NaAlPoTe [No. 46] was studied in r²SCAN+D3(BJ)-ATM, where its frequency of the highest optical mode at Γ in the computed cell equals 330.2 cm^-1.
CaPd<sub>2</sub>Pb [No. 71] was studied in MACE-MPA-0 (machine-learned potential), where its frequency of the highest optical mode at Γ in the computed cell equals 188.1 cm^-1.
Within MACE-MPA-0 (machine-learned potential), ordered Zn<sub>0.75</sub>Cd<sub>0.25</sub>As<sub>2</sub> [No. 164] is found to have a frequency of the highest optical mode at Γ in the computed cell of 160.2 cm^-1 and an enthalpy of mixing ΔH<sub>mix</sub> from the P-3m1 end members CdAs<sub>2</sub> and ZnAs<sub>2</sub> of 8.988 meV atom⁻¹.
Within r²SCAN+D3(BJ), ScAsS<sub>4</sub> [No. 2] is found to have a frequency of the highest optical mode at Γ in the computed cell of 455.7 cm^-1.
Within GAM, Sr<sub>2</sub>CaZn<sub>2</sub>P<sub>4</sub> [No. 12] is found to have a frequency of the highest optical mode at Γ in the computed cell of 457.9 cm^-1.
Within PBEsol, ordered Si<sub>0.5</sub>Ge<sub>0.5</sub> [No. 53] is found to have a frequency of the highest optical mode at Γ in the computed cell of 487.4 cm^-1.
Within HSE06+D3(BJ), ordered GaAlTe<sub>2.5</sub>S<sub>0.5</sub> [No. 8] (remark: doubtful: this method may have relaxed the cell to another structure than the given one) is found to have a frequency of the highest optical mode at Γ in the computed cell of 345.9 cm^-1 and an enthalpy of mixing ΔH<sub>mix</sub> from the Cmc21 end members GaAlS<sub>3</sub> and GaAlTe<sub>3</sub> of 41.78 meV atom⁻¹.
In3AlAs4 [Pmm2] was studied in r2SCAN, where its frequency of the highest optical mode at Γ in the computed cell equals 344.1 cm^-1.